{"compound": "interstitial H in amorphous In-W oxide (In:W = 14:1)", "method": "HSE06 + transition-state theory with r2SCAN prefactors", "remark": "a learned potential made the glass; the activation energy is too high, to judge by measurements on In-Ga-Zn oxides", "standard deviation over samples of the activation energy of the defect's diffusivity (charge +1, 100 to 400 °C) [eV]": 0.19}